tetragonal MgP2 (space group I4122) by r2SCAN meta-GGA -> theoretical minimum direct band gap 1.596 eV
Ca4LaB3O10 (space group Cm), at 7.5 GPa by RS-DDH -> theoretical minimum direct band gap 7.797 eV
monoclinic SbSeCl (space group P21/m), lattice parameters set to AsSeCl values by rVV10 -> theoretical minimum direct band gap 0.830 eV
orthorhombic magnesium selenide (space group Pmmn) by DFT (PBEsol) -> theoretical minimum direct band gap 2.485 eV; vs lab value: MgSe (zincblende, F-43m): band gap 4.0 eV
BiInF4 (space group C2/c), on the lattice of LuInF4 by HSE06 hybrid DFT -> theoretical minimum direct band gap 3.080 eV
zinc-blende BeSe (space group F-43m) by HSE06 hybrid DFT -> theoretical minimum direct band gap 5.504 eV; vs lab value: smallest direct gap 5.5 eV (zincblende, direct gap at zone centre)
tetragonal Zn3S2Se (space group I-4m2) by r2SCAN0 -> theoretical minimum direct band gap 3.954 eV
RbMgBi (space group P4/nmm) by TASK -> theoretical minimum direct band gap 2.390 eV
orthorhombic B4Al2N3P3 (space group C222) by HSE06 hybrid DFT -> theoretical minimum direct band gap 0.209 eV
10H-zinc sulfide, biaxially strained by +0.75% in the (11-20) plane by DD-r2SCANH -> theoretical minimum direct band gap 3.883 eV; vs lab value: unstrained ZnS (zinc-blende, F-43m): band gap 3.67 eV (298 K, direct, optical absorption)
rhombohedral ordered In0.5Al0.5As0.75Sb0.25 (space group R3m) by HSE06 hybrid DFT -> theoretical minimum direct band gap 0.229 eV
monoclinic Al3PAsSb (space group Cm) by HSE06 hybrid DFT -> theoretical minimum direct band gap 1.487 eV, orientationally averaged effective hole mass (harmonic average) 0.256 m_e